First-principles data

Task: estimate the AFQMC result for B1 baria.
Answer: incompressibility 78 GPa
Measurements on it find a bulk modulus of 72 GPa (rock salt, 280 K, adiabatic, Hill average of single-crystal constants, ultrasonic pulse).

Q: What does DFT-r2SCAN give for the (100) surface of Cd2Zn3S5 in C2 (8.8 Å film)?
A: The ionization energy is 5.82 eV.